First-principles data

| compound | symmetry | case | method | remark | result |
|---|---|---|---|---|---|
| potassium monoferrite (KFeO2) | C2/c, #15 | - | r2SCAN+U | - | magnetic moment 0.00 μB per atom |
| YFeRhGe2 | P4/nmm | - | DFT (r2SCAN) | - | formation energy -0.70 eV per atom |
| BiGdO3 | P21/m, #11 | - | DFT (r2SCAN) | - | formation energy -2.49 eV per atom |
| barium cerium oxide (BaCeO3) | Pnma, #62 | (121) face | DFT (r2SCAN) | - | surface formation energy 0.88 J m-2 |
| TaCuO3 | R-3c, #167 | - | DFT (r2SCAN) | - | D_calc 8.83 g/cc; decomposition energy (negative if stable) 80 meV/atom; cohesive energy of the solid 6.28 eV per atom |
| MgHfMn2 | P1 | - | DFT (r2SCAN) | - | energetic preference for ferromagnetism over the lowest-lying alternative ordering -171 meV per magnetic atom |
| MnAlZrO5 | P21/c | - | r2SCAN+U | - | formation energy -3.05 eV per atom |
| Au5Fe2As3 | P1, #1 | - | r2SCAN+rVV10 | - | calculated energy band gap 0.00 eV |
| hcp iridium | - | spin polarization neglected | DFT (r2SCAN) | - | formation energy 0.09 eV per atom |
| InZn2O4 | P2/m, #10 | - | DFT (r2SCAN) | the magnetic order is undecided | magnetic moment 0.05 μB per atom |
| WAsO4 | P3, #143 | - | r2SCAN+rVV10 | - | magnetic moment 0.00 μB per atom |
| V2NaO4 | Cmcm, #63 | - | DFT (r2SCAN) | - | magnetic moment 0.00 μB per atom |
| Tb3SnB | Pm-3m | - | DFT (r2SCAN) | - | cell volume per atom 25.4 A^3/atom |
| Mn3ZnO4 | I-42m, #121 | - | r2SCAN+U, by a search for non-collinear orders | - | total magnetization from a noncollinear calculation 0.00 μB per formula unit |
| V4Mn4C | P4/mmm | double counting: fixed, bands: r2scan, kelvin: 600 | r2SCAN+DMFT at 600 K with a fixed double counting, paramagnetic | - | DMFT bandgap Eg in the PM phase 0.0 eV; effective mass enhancement from dynamical mean-field theory 1.35; γ_DMFT per f.u. 20.8 mJ/(mol K²); maximum persistent local magnetic moment along one axis in the paramagnetic state (DMFT) 0.34 μB; highest DMFT-calculated instantaneous local moment along the quantization axis 1.92 μB |
| WCu3Se5 | P-3, #147 | - | r2SCAN+rVV10 | - | decomposition energy (negative if stable) 13 meV/atom; cohesive energy of the solid 4.13 eV per atom; density of states at the Fermi energy 0.43 per eV per atom |
| Co6Ni4Pd3Cu11 | P4mm | - | DFT (r2SCAN) | - | D_calc 9.61 g/cc; decomposition energy (negative if stable) 32 meV/atom; cohesive energy of the solid 4.28 eV per atom; density of states at the Fermi energy 0.51 per eV per atom |
| GaMg2LaO5 | I4/mcm, #140 | - | DFT (r2SCAN) | - | magnetic moment 0.00 μB per atom |
| CuGa2Si2 | P-4m2 | - | DFT (r2SCAN) | - | cell volume per atom 18.2 A^3/atom |
| TiAsO3 | C2/c, #15 | - | r2SCAN+U+rVV10 | - | magnetic moment 0.00 μB per atom |
| cubic antiperovskite AgMn3N | - | - | DFT (r2SCAN) | - | shear modulus G 89 GPa; Young's modulus of elasticity 218 GPa |
| MoCo3Ni3 | P21/m | - | DFT (r2SCAN) | - | formation energy 0.00 eV per atom |
| CuY3Te5 | Cm, #8 | - | DFT (r2SCAN) | - | D_calc 5.55 g/cc; decomposition energy (negative if stable) 25 meV/atom; cohesive energy of the solid 4.47 eV per atom |
| ReMnC | P63mc | - | DFT (r2SCAN) | - | cell volume per atom 10.4 A^3/atom |
| AgCr | P4/mmm, #123 | spin polarization neglected | DFT (r2SCAN) | - | cell volume per atom 14.3 A^3/atom |
| Sn2BaAs2 | P42mc, #105 | (100) face | r2SCAN+rVV10 | - | surface formation energy 0.61 J m-2 |
| anti-bixbyite triberyllium dinitride | - | - | diffusion Monte Carlo on cohesion (with LDA's fixed nodes) | - | DMC cohesive energy 5.14 eV per atom |
| PaInO4 | C2/c, #15 | - | DFT (r2SCAN) | - | formation energy -3.01 eV per atom |
| KBaNbMoO6 | P-43m | - | DFT (r2SCAN) | the magnetic order is undecided | magnetic moment 0.03 μB per atom |
| Au4SrS3 | Ibam, #72 | - | DFT (r2SCAN) | - | formation energy -0.63 eV per atom |
| NiFe2O4 | C2/m | - | r2SCAN+U | - | cell volume per atom 10.5 A^3/atom |
| ZrMgCu2S4 | I-4, #82 | - | DFT (r2SCAN) | - | incompressibility 73 GPa |